First-principles data

Calculations on off-center F on the Al site in AlCu in C2/m, #12 (the 4i Al site whose nearest neighbor is Cu at 2.50 Å, cell with β = 125°) with LAK + defect scattering theory (remark: not checked against measurements) yield a residual resistivity in the dilute limit (averaged over directions) of 14.5 μΩ cm per at.%.
With r²SCAN+rVV10, we obtain for the reaction [C2H3O2]* + Ti(NMe2)4 → NMe2* + [C2H3O2]Ti(NMe2)3 (Ti(NMe2)4 = tetrakis(dimethylamido)titanium) at a full inhibitor layer of acetic acid (bound by AcOH + NH2* → C2H3O2* + NH3; 4.3 per nm²) on a-Si$_{3}$N$_{4}$ surface bearing 4.3 NH$_{2}$ groups and 4.3 NH groups per nm² (1.16 nm² cell) (remark: not checked against measurements; its edge-sharing tetrahedra may be unusually reactive; one patch of a glass that a learned potential made; the slab has a lower form) a transition-state energy (relative to the separated reactants) of 2.02 eV, an activation barrier (from the adsorbed state) of 2.89 eV, a reaction energy (from the separated reactants to the adsorbed products) of 0.54 eV and a reaction energy (from the separated reactants to the separated products) of -0.42 eV.
Calculations on the gas-phase ion-pair formation e⁻ + TiCl4(NCMe) → TiCl4⁻ + MeCN⁺ + e⁻ (NCMe: acetonitrile) with PBE0-D3(BJ)//ωB97X-D3(BJ) (remark: not checked against measurements) yield a thermochemical threshold energy at 0 K of 9.35 eV.
Calculations on the C11b WSi2(110) / 4 atomic planes of hcp Ru(0001) / C11b WSi2(110) junction (listed from the bottom up, matched at 1:3:1 surface cells, strained by up to 2.5%, close-packed rows parallel) with r2SCAN meta-GGA (remark: an idealized interface; a lower structure may exist) yield an interlayer spacing (between the Ru and the upper WSi2) of 2.17 Å, a shortest Ru-Si distance (between the Ru and the upper WSi2) of 2.35 Å and a shortest Ru-W distance (between the Ru and the upper WSi2) of 2.69 Å.
With rev-vdW-DF2//r²SCAN+rVV10, we obtain for RuCp2 adsorbed on Si0.5Ge0.5(100)-(2×1), with one Cl on each dimer atom (coverage 0.82 per nm², intact) (remark: not checked against measurements; the gap nearly closes, so it's sensitive to the cell and method; one random arrangement of the alloy) an adsorption energy (negative if bound) of -0.48 eV.
Calculations on C$_{\mathrm{Si}}$–S$_{\mathrm{Si}}$ in c-Si (charge +1, C3v symmetry, atom: the defect's S, with 3 Si as neighbours) with r2SCAN meta-GGA yield a single-atom (Einstein) wavenumber (stiffest axis, with all other atoms held) of 285 cm-1, a single-atom (Einstein) wavenumber (middle axis, with all other atoms held) of 283 cm-1 and a single-atom (Einstein) wavenumber (softest axis, with all other atoms held) of 210 cm-1.
With DFT (PBEsol), we obtain for diffusion of the Ru self-interstitial along the coincidence interface of RuAl(110) with Ti(0001) (matched at 10:18 surface cells, rotated by 5.3°, Ti strained by -2.2% and -4.2%) (remark: the same calculation in r2SCAN missed its lab check; an idealized interface) a migration barrier (along [001]) of 1.48 eV, a migration barrier (along [1-10]) of 1.48 eV, a migration barrier in the easiest direction minus the bulk's of 1.41 eV and a migration barrier in the easiest direction minus the bulk's, plus the segregation energy of -3.52 eV.
With r2SCAN meta-GGA, we obtain for L10 InMg (remark: not checked against measurements) a ballistic conductance per area (across the (001) plane) of 0.850 ×10¹⁵ S/m², a ballistic conductance per area (across the (100) plane) of 0.905 ×10¹⁵ S/m², a ballistic conductance per area (across the (110) plane) of 0.992 ×10¹⁵ S/m², a ballistic conductance per area (across the (101) plane) of 0.893 ×10¹⁵ S/m², a ballistic conductance per area (across the (111) plane) of 0.981 ×10¹⁵ S/m² and a ballistic conductance per area (mean over all planes) of 0.930 ×10¹⁵ S/m².
Calculations on the reaction O-H* + SiHCl3 → O-SiCl3* + H2 (first ligand exchange) on α-cristobalite SiO2(101) with 4.9 single silanols per nm² (1.63 nm² cell) with transition-state theory on r²SCAN+rVV10 (remark: this method missed its lab check on barriers) yield a log10 of the rate of crossing the barrier in s⁻¹ (from the gas at 1 Torr, per free site, 100 °C) of -12.7, a log10 of the rate of crossing the barrier in s⁻¹ (from the gas at 1 Torr, per free site, 200 °C) of -9.8, a log10 of the rate of crossing the barrier in s⁻¹ (from the gas at 1 Torr, per free site, 300 °C) of -8.0, a log10 of the rate of crossing the barrier in s⁻¹ (from the gas at 1 Torr, per free site, 400 °C) of -6.7, a log10 of the rate constant of crossing the barrier in s⁻¹ (from the adsorbed state, 100 °C) of -6.5 and a log10 of the rate constant of crossing the barrier in s⁻¹ (from the adsorbed state, 200 °C) of -2.7.
With rev-vdW-DF2, we obtain for N(CH$_{3}$)$_{3}$(ads) on NiAl(110), mixed Al–Ni termination (0.94 nm² cell) a work function (1.1 per nm²) of 3.67 eV, a mean Bader charge per adsorbate (1.1 per nm²) of -0.09 e, a work function (2.1 per nm²) of 2.97 eV and a mean Bader charge per adsorbate (2.1 per nm²) of -0.11 e.
Calculations on the gas-phase ion-pair formation e⁻ + TaCl(OMe) → Ta(OMe)⁺ + Cl⁻ + e⁻ with ωB97M-V//ωB97X-D3(BJ) (remark: not checked against measurements; a ground state's spin is unsure; spin-contaminated) yield a thermochemical threshold energy at 0 K of 8.48 eV.
Calculations on the first transition state in the aqueous cleavage of the Si-O bond of Si(NH2)2(OH)-OSiH3 (a cluster model of silicon oxynitride) by HF with H3O⁺ (3 further explicit waters, etchant at 1 mol/L, its parts already together, associative path; at this point: Si-F forms and 2 H transfers) with B3LYP-D4/C-PCM yield a Si-O distance (bond to the leaving group) of 1.623 Å, a magnitude of the imaginary frequency of 233 cm-1, a Si-F distance (forming bond) of 2.261 Å and an angle between the forming bond and the bond to the leaving group of 82 degrees.
Calculations on TiN in Fm-3m (in tension along [111], other stresses relaxed) with r2SCAN meta-GGA (remark: past the first instability in r2SCAN) yield a strain energy (at 17.5% tensile strain) of 363.0 meV/atom, a strain energy (at 20% tensile strain) of 464.6 meV/atom, a strain energy (at 22.5% tensile strain) of 575.8 meV/atom, a strain energy (at 25% tensile strain) of 695.7 meV/atom, a strain energy (at 27.5% tensile strain) of 823.3 meV/atom and a strain energy (at 30% tensile strain) of 957.8 meV/atom.
Calculations on the homogeneous gas-phase protolytic reaction between In(CH$_{3}$)$_{3}$ and CH$_{3}$OH producing In(CH$_{3}$O)(CH$_{3}$)$_{2}$ and CH$_{4}$ with ωB97X-D3(BJ) yield a In-C distance (reacting bond in the first reactant) of 2.15 Å, a In-C Mayer bond order (reacting bond in the first reactant) of 1.03, a Hirshfeld charge on the In in the first reactant of 0.60 e, a H-O distance (reacting bond in the second reactant) of 0.96 Å and a H-O Mayer bond order (reacting bond in the second reactant) of 0.98.
Calculations on the polar dissociation of an isolated WO$_{2}$Br$_{2}$ molecule to WO$_{2}$Br⁺ and Br⁻ by electron impact with B2GP-PLYP-D3(BJ)//ωB97X-D3(BJ) (remark: not checked against measurements) yield a thermochemical threshold energy at 0 K of 10.02 eV.
Calculations on v$_{\mathrm{Hf}}$–v$_{\mathrm{O}}$ in ordered Hf$_{0.5}$Zr$_{0.5}$O$_{2}$ in Pc, #7 (polar orthorhombic phase, Hf and Zr in alternate (001) planes, charge -3, spin 1/2, on the O site with 2 Hf and 1 Zr at a mean 2.11 Å, about C1 symmetry, nucleus: Hf with 7 O at 2.04 to 2.24 Å, 3.4 Å from the atom with the most spin) with r²SCAN on HSE06 geometries (remark: hardly checked against measurements for such a metal; the isotropic part lacks core polarization) yield an isotropic ¹⁷⁷Hf hyperfine coupling a of 9.17 MHz and an axial ¹⁷⁷Hf hyperfine coupling b (A∥ = a + 2b) of -0.20 MHz.
With r2SCAN meta-GGA, we obtain for an In atom (with a share of the trapped electrons; neighbours O at 2.12, 2.15 and 2.16 Å; nearest metal Zn at 3.12 Å; 3.01 Å from the defect) at interstitial H (charge -1; as a hydroxyl; nearest metals Zn at 2.6 Å, In at 2.7 Å, In at 2.8 Å, Zn at 2.9 Å and Zn at 2.9 Å) in amorphous ternary oxide containing indium and zinc in a mole ratio of 1 to 3 (remark: a learned potential made the glass; it may ionize in a larger cell; metals trap two of the electrons, and in HSE06 such forms are almost never as stable as charge +1) a gain of s electrons in the atom's sphere (relative to the same atom without the defect) of 0.19.
Calculations on EtSH adsorbed on bare C54-TiSi2(001) (coverage 0.64 per nm², intact) with rev-vdW-DF2 (remark: not checked against measurements; the thin slab distorts; the surface is metastable, as it has a lower form) yield an adsorption energy (negative if bound) of -1.17 eV.
Calculations on the gas-phase dissociative ionization e⁻ + SiF2(OiPr) → SiF2⁺ + OiPr + 2 e⁻ with PBE0-D3(BJ)//ωB97X-D3(BJ) (remark: not checked against measurements) yield a thermochemical threshold energy at 0 K of 13.54 eV.
Calculations on polar orthorhombic (Pca21) HfO2 with Sc on 12.5% of the cation sites and compensating vacancies on 3.12% of the O sites (stress-free, one quasi-random Hf28Sc4O62 cell, lowest unconstrained path found for polarization reversal in 32 formula units) with DFT-LDA (remark: not checked against measurements) yield a switching barrier of 24.9 meV per formula unit.
With rev-vdW-DF2, we obtain for adsorbed CH$_{2}$C on the silicon-terminated (210) surface of TiSi (indexed with b < c < a) a shortest bond from adsorbate C to surface Si of 1.91 Å, a shortest bond from adsorbate C to surface Ti of 2.06 Å, a C-C bond length within the adsorbate of 1.38 Å and a longest C-H bond length within the adsorbate of 1.10 Å.
With r2SCAN meta-GGA, we obtain for an O atom (bonded to 1 In, 1 Ga and 1 Zn; 2.93 Å from the defect) at interstitial H (charge -1; as H on metal; nearest metals Ga at 1.6 Å, Zn at 2.4 Å, Ga at 3.3 Å, Zn at 3.4 Å and Zn at 3.5 Å) in low-density amorphous InGaZnO$_{4}$ (4.75 g/cm³) (remark: not checked against measurements; a learned potential made the glass; usually not the lowest form at this charge; without the cell's charged background, about 0.2 eV higher per unit of positive charge; with the core hole its sign may differ) an initial-state O 1s binding-energy shift (relative to its element's mean in the defect-free film) of -0.11 eV and an initial-state O 1s binding-energy shift (relative to the same atom without the defect) of -0.07 eV.
With rev-vdW-DF2//r²SCAN+rVV10, we obtain for the ligand transfer F* + AlCl(CH3)2 → CH3* + AlFCl(CH3), which hands CH3 to a top Al atom (originally bonded to 2 O and 2 F) on fluorinated (0001)-oriented alpha-phase Al$_{2}$O$_{3}$, fluorine areal density 10.2×10¹⁴ cm⁻² (1.37 nm² cell) (remark: not checked against measurements; the starting site has a lower form) an adsorption energy before reaction (negative if bound) of -1.44 eV, a reaction energy (from the separated reactants to the separated products) of -0.32 eV, a reaction energy (from the separated reactants to the adsorbed products, before desorption) of -1.19 eV and a desorption energy of the gaseous product of 0.87 eV.
With LAK on r²SCAN geometries, we obtain for an O atom (bonded to 2 In, 1 Ga and 1 Zn at 2.07 to 2.25 Å) in amorphous mixed oxide of indium, gallium and zinc in the atomic proportions 1:4:1 (defect-free, quenched sample 1) (remark: such values missed their lab check; a learned potential made the glass) a quadrupole coupling C_Q of ¹⁷O of -1.48 MHz.